Computed values

| Formula | Space group | Theory | Minimum first-shell coordination distance d_min of Nb [angstrom] | Maximum distance from Nb to its first-shell neighbors [angstrom] |
|---|---|---|---|---|
| TaNbW2O8 | Pm, monoclinic | r2SCAN | 2.012 | 2.074 |